Computed values

crystal  space group  theory  R(450 nm) [%]  R(550 nm) [%]  R(633 nm) [%]  R(650 nm) [%]
Bi₂Mg₈Pt  C2/m, monoclinic  r2SCAN  61  56  52  52
Cu₇Sn  Fm3̄m, cubic  r2SCAN  59  64  75  77